First-principles data

PBEsol run on orthorhombic InMn₃Ti₃P (Amm2) finished: electronic density of states near the Fermi level (within about 0.2 eV) = 0.718 states/eV per atom, spin polarization near E_F = -17.15 %, maximum site-projected spin moment = 0.635 μ_B
r²SCAN+rVV10 run on trigonal MoTaSe₃Te (P3m1) finished: electronic density of states near the Fermi level (within about 0.2 eV) = 0.466 states/eV per atom